Computed values

ordered Hf0.5Zr0.5O2 in Pc, Y(Zr)-Ti(Hf), chemically ordered alloy by HSE06 => μ_spin(q = 0) 1 μ_B, μ_spin(q = -1) 0 μ_B, μ_spin(q = -2) 1 μ_B, μ_spin(q = -3) 2 μ_B
monoclinic hafnia in P2_1/c, Sn(Hf)-Lu(Hf) by HSE06 => μ_spin(q = +1) 2 μ_B, μ_spin(q = 0) 1 μ_B, μ_spin(q = -1) 0 μ_B, μ_spin(q = -3) 0 μ_B